Simulation summary

C40 TaGe2(0001)/rhombohedral BaSnF6(11-20) interface by r2SCAN+rVV10 with HSE06 band edges (remark: this method failed a lab check: a barrier's change between two metals on one substrate) => Ec − EF at the interface 1.69 eV, EF − Ev at the interface 6.06 eV